Computed values

Within r²SCAN, the 180-degree domain wall lying in (010) in ferroelectric Pca21 HfO₂ (with the tetragonal pattern kept and the polar layers in register, strained across the polar axis by -1.5% along a and 0% along b) (remark: not checked against measurements) is found to have a domain wall energy density of 416.1 mJ/m², a barrier for rigid one-step wall motion, O staying in its cation tetrahedron of 61.9 mJ/m² and a polarization jump across the domain wall, O kept within its cation tetrahedron of 109.4 μC/cm2. the 180° polarization domain wall on (112̄0) in wurtzite-structure GaN (the armchair inversion boundary, at +1% biaxial strain across the polar axis) was studied in HSE06 on r2SCAN+rVV10 geometries (remark: not checked against measurements), where its domain wall energy density equals 340.4 mJ/m² and its Peierls energy barrier for one-step translation of the whole domain wall equals 294.3 mJ/m².